Q: What does r2SCAN+U and HSE06 give for MnHfTiO6 (No. 102)?
A: The highest polar longitudinal optical phonon frequency is 789 cm^-1.

Task: estimate the DFT-r2SCAN result for BaSrTi2N4 (No. 99) (evaluated at temperature T = 600 K).
Answer: a-axis lattice thermal conductivity 4.4 W/mK, lattice thermal conductivity along the b axis 4.4 W/mK and lattice thermal conductivity along [001] 2.6 W/mK

Q: What does r2SCAN+rVV10 give for Mg4Se3S (R3m)?
A: The avg. on-site spring constant k of Mg is 104 N/m, the avg. on-site spring constant k of Se is 116 N/m and the avg. on-site spring constant k of S is 113 N/m.

Task: estimate the DFT-r2SCAN result for NaPb2IO6 (No. 14).
Answer: average frequency weighted by the Na partial VDOS 209 cm^-1, average frequency weighted by the Pb partial VDOS 68 cm^-1, average frequency weighted by the I partial VDOS 265 cm^-1 and average frequency weighted by the O partial VDOS 401 cm^-1